Simulation summary

## diamond cubic Si in Fd-3m, Ge on Si's site next to interstitial Si, charge -1, spin 1/2, about Cs symmetry, nucleus: Si with 4 Si at 2.35 to 2.36 Å, 4.33 Å from the atom with the most spin, mean of 2 alike
DD-PBE0 on HSE06 geometries results
remark: probably depends on the cell's size; sensitive to the k-mesh
net spin on the atom (in its Voronoi cell): 0.025 electrons